Simulation summary

crystal  symmetry  experiment  method  result
PdNi6Cu2Sn3  P-3m1  -  r2SCAN+rVV10  volume 13.1 Å³ per atom
15R-ZnS  -  ZnS (phase not stated): formation enthalpy -205.98 kJ/mol (298.15 K)  r2SCAN meta-GGA  formation energy -1.00 eV per atom